First-principles data

[PBE] NaFeN (Cmc2₁, orthorhombic), neutral vacant Na site, (10-10) biaxial strain ε = -1% (indexed on the ordered crystal's axes), 24 atoms per cell: average outward movement of the atoms coordinating the defect site = 0.021 Å, maximum change in position of a host atom = 0.039 Å
[r2SCAN] Zr₃Ta₂C₅ (C2/m, monoclinic), neutral vacant C site (site 2 of 3), supercell of 30 atoms: average outward movement of the atoms coordinating the defect site = 0.122 Å, maximum change in position of a host atom = 0.170 Å
[PBE+D3(BJ)] WMo3S8 (Pmm2), neutral S vacancy (site 1 of 4), 24-atom cell: average outward movement of the atoms coordinating the defect site = -0.031 Å, maximum change in position of a host atom = 0.040 Å
[PBE] Cs₂AgInBr₆ (I4/mmm, tetragonal), neutral vacant Cs site, supercell of 30 atoms: average outward movement of the atoms coordinating the defect site = 0.073 Å, maximum change in position of a host atom = 0.129 Å
[PBE+D3(BJ)] Ga4TeSe3 (P3m1), neutral Ga-on-Te antisite, 32-atom cell: average outward movement of the atoms coordinating the defect site = -0.166 Å, maximum change in position of a host atom = 0.207 Å
[PBEsol] GaAlNP (Pmm2), neutral Ga vacancy, 32-atom cell: average outward movement of the atoms coordinating the defect site = -0.095 Å, maximum change in position of a host atom = 0.596 Å
[PBEsol] Hf₂NbN₃ (Immm, orthorhombic), neutral vacant N site (site 2 of 2), supercell of 30 atoms: average outward movement of the atoms coordinating the defect site = 0.008 Å, maximum change in position of a host atom = 0.102 Å
[LDA] ordered Ga₀.₅Al₀.₅P (P-4m2, tetragonal), neutral vacant Ga site, supercell of 32 atoms: average outward movement of the atoms coordinating the defect site = -0.167 Å, maximum change in position of a host atom = 0.197 Å
[r²SCAN+D3(BJ)] In₂Ga₂Se₃Te (R3m, rhombohedral), neutral antisite Te on the Se sublattice (site 3 of 3), supercell of 32 atoms: average outward movement of the atoms coordinating the defect site = 0.073 Å, maximum change in position of a host atom = 0.074 Å
[PBEsol] Ga₃Al₅N₃As₅ (Cm, monoclinic), neutral antisite N on the As sublattice (site 3 of 5), supercell of 32 atoms: average outward movement of the atoms coordinating the defect site = -0.371 Å, maximum change in position of a host atom = 0.429 Å
[PBE+D3(BJ)] TiS₂ (P-3m1, trigonal), neutral vacant Ti site, supercell of 27 atoms: average outward movement of the atoms coordinating the defect site = 0.037 Å, maximum change in position of a host atom = 0.055 Å
[r2SCAN] GeSi₁₁ (Pmm2, orthorhombic), neutral vacant Si site (site 5 of 7), supercell of 24 atoms: average outward movement of the atoms coordinating the defect site = -0.112 Å, maximum change in position of a host atom = 0.319 Å